DFT results

According to r²SCAN, a Si vacancy with 3 N in place of 3 C beside it near the interface of SiO2 on the polar faces of 4H-SiC (3.2 Å from the SiO2/4H-SiC(0001) Si-face interface (interface 1), on the 4H-SiC side) (remark: one site in one model; not checked against measurements) has a passivation reaction energy (negative if exothermic) exchanging atoms with N2 molecules and graphite (Fermi level at mid-gap of 4H-SiC) of -9.38 eV.